At the r2SCAN+rVV10 shifted to the HSE06 gap level, Li2Pb3USe6 (C2/m) shows a n(0) of 2.87, a high-frequency dielectric constant ε_∞ of 8.24, a real refractive index (589 nm) of 3.10, an optical birefringence (λ → ∞) of 0.161, a refractive-index anisotropy at 589 nm of 0.154 and a photon energy hν at the 1 per micron onset of direct absorption of 1.97 eV.

At the r2SCAN shifted to the HSE06 gap+SOC level, Bi2Ge2S5 (P-3m1) shows a n(0) of 4.51, a high-frequency dielectric constant ε_∞ of 20.4, a real refractive index (589 nm) of 4.62, an optical birefringence (λ → ∞) of 0.325, a refractive-index anisotropy at 589 nm of 0.206 and a photon energy hν at the 1 per micron onset of direct absorption of 0.80 eV.